Calculated properties

crystal	case	method	remark	result
β-Si3N4(0001) with 6.0 NH2 and 6.0 NH per nm²	reaction Si-N-H* + AlCl3 → Si-N-AlCl2* + HCl (next cycle's ligand exchange; following N-H* + SiCl4 → N-SiCl3* + HCl and then N-SiCl3* + NH3 → N-SiCl2(NH2)* + HCl and then N-SiCl2(NH2)* + NH3 → N-SiCl(NH2)2* + HCl and then N-SiCl(NH2)2* + NH3 → N-Si(NH2)3* + HCl; the grafted Si is bonded to one NH of the surface), 1.50 nm² cell	transition-state theory on HSE06-D3(BJ)//r2SCAN+rVV10 with a ωB97M-V cluster correction	r2SCAN+rVV10 missed its lab check on barriers; the products lie above the transition state	log10 of the rate constant (s⁻¹) for reaction from the adsorbed state at 100 °C 1.3; log10 of the rate constant (s⁻¹) for reaction from the adsorbed state at 200 °C 3.6; log10 of the rate constant (s⁻¹) for reaction from the adsorbed state at 300 °C 5.1; log10 of the rate constant (s⁻¹) for reaction from the adsorbed state at 400 °C 6.2
(101)-oriented alpha-cristobalite SiO2 with a silanol number of 4.9 OH/nm2 (all single silanols)	reaction O-SiH2(NEt2)* + N2H4 → O-SiH2(NHNH2)* + HNEt2 (co-reactant's ligand exchange; following O-H* + SiH2(NEt2)2 → O-SiH2(NEt2)* + HNEt2; the grafted Si is bonded to one O of the surface), cell area 1.63 nm²	transition-state theory on r2SCAN+rVV10	this method missed its lab check on barriers; a higher saddle may lie on the way; the products lie above the transition state	log10 of the rate constant (s⁻¹) for reaction from the adsorbed state at 300 °C 5.4; log10 of the rate constant (s⁻¹) for reaction from the adsorbed state at 400 °C 6.3
H-terminated Ge(100)-(2×1) (one H per dimer atom)	etch step (*Ge)2(*GeH)GeF + HF(g) + H2O(g) → (*Ge)2GeF2 + *GeH2 + H2O(g) (HF breaking the Ge-Ge dimer bond, with H2O as the proton's relay), cell area 1.28 nm²	transition-state theory on rev-vdW-DF2//r2SCAN+rVV10	r2SCAN+rVV10 missed its lab check on barriers	log10 of the rate constant in s⁻¹ for reaction from the adsorbed state at 25 °C -8.2; log10 of the rate constant in s⁻¹ for reaction from the adsorbed state at 250 °C 0.5; log10 of the rate constant in s⁻¹ for reaction from the adsorbed state at 600 °C 5.2
H-terminated Si(111)	reaction Si3H8(g) + H* → Si2H5* + SiH4(g) (exchange with a surface group; the molecule's Si atom gives one of its own H atoms to the leaving group, and takes the surface's) at a surface Si atom, cell area 1.15 nm²	transition-state theory on rev-vdW-DF2//r2SCAN+rVV10	not checked against measurements	log10 of the rate constant (s⁻¹) for reaction from the adsorbed state at 800 °C 4.7; log10 of the rate constant (s⁻¹) for reaction from the adsorbed state at 1000 °C 5.9